Crystal  Case  Functional  Remark  ΔE_B(Hf 4f7/2) relative to the substrate line [eV]  Initial-state component of the Hf 4f7/2 binding energy shift with respect to the substrate line [eV]  Relaxation contribution to the Hf 4f7/2 chemical shift with respect to the substrate peak [eV]
amorphous HfO2 surface at a coverage of 6.7 F atoms per nm²  surface Hf atom (bonded to 7 O, and to F of the adsorbate; 3.7 Å below the adsorbate-free surface's top heavy atom) beside intact adsorbed ClF3, areal coverage of 0.84 per square nanometer  r²SCAN ΔSCF on r²SCAN+rVV10 geometries  its lab check passed, but had no case like this; one small patch, and a learned potential made the glass; the surface is metastable, as it has a lower form; partly dissociated, with a bond stretched by over 18%; at best metastable, as a reacted form is lower; less sure for a transition metal in a compound  0.62  0.62  0.00